Simulation summary

Calculations on aqueous [V(C6H4O2)(H2O)4]⁺ (octahedral, triplet, ligand bound by 2 phenolic O; ligand, in any protonation state: catecholate) with B3LYP-D4/C-PCM with no outer waters yield a bond length from V to the ligand's phenolic O of 1.926 Å, a shortest bond length from V to water of 2.078 Å and a longest bond length from V to water of 2.118 Å.